Computed values

Compound & Space group & Method & Result \\
\hline
MnWB4 & P21/m & r2SCAN meta-GGA & energy of formation -0.26 eV per atom \\
YNbN$_{2}$O & Pmc2$_{1}$ & MACE-MPA-0 (machine-learned potential) & volume 13.5 Å³ per atom \\